Computed values

Formula & Symmetry & Case & Functional & Ionization potential (IP) [eV] \\
\hline
Nd2O2S & P-3m1 & (10-11) surface, 6.0 Å film & GGA-PBEsol & 1.75 \\
ordered ZnSe$_{0.5}$Te$_{0.5}$(010) & #8 & t$_{film}$ = 10.4 Å & HISS & 6.25 \\